DFT results

formula & space group & system & functional & remark & result \\
\hline
sapphire (Al$_2$O$_3$) & - & $\mathrm{V_{O}}$–$\mathrm{Cl_{O}}$ complex, q = 0, S = 1/2, approximately C1 symmetry & DD-PBE0 on HSE06 geometries & - & sum of Al atomic spin populations 0.71 electrons; sum of Cl atomic spin populations 0.02 electrons; sum of O atomic spin populations 0.27 electrons \\
Si$_2$N$_2$O & Cmc2$_1$, no. 36 & $\mathrm{V_{O}}$–$\mathrm{Al_{Si}}$ complex, q = 0, S = 1/2, approximately C1 symmetry & r2SCAN on HSE06 geometries & this charge is never the stable one & sum of Al atomic spin populations 0.20 electrons; sum of N atomic spin populations 0.32 electrons; sum of O atomic spin populations 0.03 electrons; sum of Si atomic spin populations 0.46 electrons \\
AlN & - & $\mathrm{V_{Al}}$–$\mathrm{B_{Al}}$ complex, q = 0, S = 3/2, approximately C1 symmetry & HSE06 & - & sum of Al atomic spin populations 0.01 electrons; sum of B atomic spin populations -0.01 electrons; sum of N atomic spin populations 3.00 electrons \\